Computed values

When rhombohedral AgSn$_{2}$Sb [No. 166] (-1.5% equibiaxial strain in (0001)) is calculated with r2SCAN meta-GGA, the lattice constant a is 4.174 Å, the unit cell dimension c is 20.72 Å, the mass density is 7.439 g/cm³, the mean NN distance is 2.931 Å, the shortest bond length from Ag to its first coordination sphere is 2.895 Å and the longest Ag bond length in the first coordination shell is 2.895 Å. We ran DFT (PBEsol) on rhombohedral Na$_{3}$AuS$_{2}$ [No. 155] and found that its mass density is 3.103 g/cm³, its mean NN distance is 2.486 Å, its lattice constant a is 7.764 Å, its unit cell dimension c is 10.15 Å and its Na-site bond length averaged over the 2 nearest neighbours is 2.690 Å. We ran GFN1-xTB (tight binding) on tetragonal CdPb$_{4}$Se$_{5}$ [No. 139] (+2% equibiaxial strain in (110)) and found that its volume is 26.9 Å^3/atom. When rhombohedral In$_{3}$Al$_{4}$As$_{4}$Sb$_{3}$ [No. 160] is calculated with r2SCAN meta-GGA, the formation energy from the elements is -0.36 eV per atom. We ran HSE06+D3 on triclinic AgAlP$_{2}$SeS$_{5}$ [No. 1] and found that its electron effective mass m* is 0.36 m_0. We ran DFT (PBEsol) on rhombohedral Mg$_{7}$Se$_{5}$Te$_{2}$ [No. 160] and found that its volume is 28.1 Å^3/atom. We ran r2SCAN meta-GGA on orthorhombic Fe$_{2}$Ni [No. 71] (+2% equibiaxial strain in (010)) (remark: doubtful: it relaxed to a cell whose proportions differ from the given one's by over 8%) and found that its calculated E$_{gap}$ is 0.00 eV. We ran r2SCAN meta-GGA on rhombohedral CaCu$_{4}$P$_{2}$ [No. 166] and found that its mean density of states in a window of roughly ±0.2 eV centred on E$_{F}$ is 0.179 states/eV per atom.